Simulation summary

Ti₅NbO₁₂ (C2/m) was studied in r2SCAN, where its elongation of the equilibrium crystal shape equals 1.77, its equilibrium morphology flatness equals 1.14, its largest {hkl} Wulff area fraction equals 42 %, its mean specific surface energy of the Wulff polyhedron equals 0.796 J/m², its E_f of a 5 nm nanoparticle equals -3.150 eV atom⁻¹ and its equilibrium morphology sphericity equals 0.81. Within r2SCAN, Ca₃SeO₆ (R-3) is found to have an elongation of the equilibrium crystal shape of 1.16, an equilibrium morphology flatness of 1, a largest {hkl} Wulff area fraction of 43 %, a mean specific surface energy of the Wulff polyhedron of 1.04 J/m², an E_f of a 5 nm nanoparticle of -2.248 eV atom⁻¹ and an equilibrium morphology sphericity of 0.94. Cs₂RbAs₂Cl₉ (P-3m1) was studied in r²SCAN+rVV10, where its elongation of the equilibrium crystal shape equals 1, its equilibrium morphology flatness equals 1.28, its largest {hkl} Wulff area fraction equals 39 %, its mean specific surface energy of the Wulff polyhedron equals 0.20 J/m², its E_f of a 5 nm nanoparticle equals -1.539 eV atom⁻¹ and its equilibrium morphology sphericity equals 0.90. La₄ThN₄ (R-3m) was studied in r2SCAN, where its elongation of the equilibrium crystal shape equals 1, its equilibrium morphology flatness equals 1.55, its largest {hkl} Wulff area fraction equals 36 %, its mean specific surface energy of the Wulff polyhedron equals 0.75 J/m², its E_f of a 5 nm nanoparticle equals -1.312 eV atom⁻¹ and its equilibrium morphology sphericity equals 0.86.